NaTl2AsO4 (No. 11) by r2SCAN → 6s orbital population per Tl atom (occupied states) 1.8, Tl 6s-band center vs. VBM (occupied states) -3.16 eV, 6p orbital population per Tl atom (occupied states) 0.7, Tl 6p-band center vs. VBM (occupied states) -2.70 eV, 4s orbital population per As atom (occupied states) 0.5, As 4s-band center vs. VBM (occupied states) -8.18 eV
CsIrZnH6 (No. 149) by r2SCAN → 5p orbital population per Cs atom (occupied states) 6.0, Cs 5p-band center vs. VBM (occupied states) -8.23 eV, 5d orbital population per Ir atom (occupied states) 8.1, Ir 5d-band center vs. VBM (occupied states) -1.63 eV, 3d orbital population per Zn atom (occupied states) 10, Zn 3d-band center vs. VBM (occupied states) -5.48 eV